DFT results

hexagonal Ag₃Pt (P6̄m2) by r2SCAN meta-GGA -> bare plasma frequency ωpl 7.43 eV, r.m.s. Fermi speed 10.2 ×10⁵ m/s, product of resistivity and mean free path 9.37 ×10⁻¹⁶ Ω m², plasma frequency along the direction where it is lowest 5.90 eV, ωp,max 8.09 eV, resistivity scaling figure of merit ρλ for the best axis 7.66 ×10⁻¹⁶ Ω m²